DFT results

post-perovskite MgGeO3 (Cmcm), (011) surface, ending in O over O and O, from the bulk band edges
functional: hybrid DFT (HSE06)
ionization potential (IP): 9.48 eV